{"compound": "AgInS2", "space_group": "P-4m2", "method": "PBEsol", "density [g/cm3]": 5.004, "average nearest-neighbor distance [Å]": 2.488, "a-axis lattice constant [Å]": 4.009, "unit-cell parameter c [Å]": 5.920, "average distance d_avg from Ag to the 4 nearest atoms [Å]": 2.500, "experiment": "AgInS2 (chalcopyrite, I-42d): density 5 g/cm³ (low-temperature form)"}
{"compound": "MnCoPt3Ni3", "space_group": "Pmmm", "system": "2 + 2 superlattice", "method": "revPBE", "magnetic moment per atom [μB per atom]": 1.06}
{"compound": "lithium monoboride (LiB)", "space_group": "P63/mmc, #194", "method": "PBEsol", "a-axis lattice constant [Å]": 3.986, "unit-cell parameter c [Å]": 3.107, "density [g/cm3]": 1.379, "average nearest-neighbor distance [Å]": 1.927, "average distance d_avg from Li to the 3 nearest atoms [Å]": 2.301}
{"compound": "AlInMnNi", "space_group": "P4/mmm", "system": "4 + 4 superlattice", "method": "PBE", "density [g/cm3]": 7.268, "average nearest-neighbor distance [Å]": 2.639, "a-axis lattice constant [Å]": 2.928, "unit-cell parameter c [Å]": 27.23, "average distance d_avg from Al to the 13 nearest atoms [Å]": 2.701, "average distance d_avg from In to the 13 nearest atoms [Å]": 2.900}
{"compound": "Sb2SSeTe", "system": "ultrathin sheet, two layers, parallel, Te over S", "method": "HSE03", "remark": "doubtful: the step to a band edge, which was taken from another method's bands, may not hold here", "calculated band-gap energy [eV]": 0.30}
{"compound": "molybdenum ditelluride (MoTe2)", "system": "ultrathin sheet, two layers, parallel, Te over Te", "method": "HSE06", "conduction band minimum below the vacuum level [eV]": 3.65}
{"compound": "NaLiTaNbO6", "space_group": "R3, #146", "system": "1 + 1 superlattice", "method": "PBEsol", "orientationally averaged effective hole mass (harmonic average) [m₀]": 2.540}
{"compound": "In6AsPSb4", "space_group": "P3m1, #156", "system": "1 + 1 superlattice", "method": "WC", "formation energy per atom [eV/atom]": -0.09}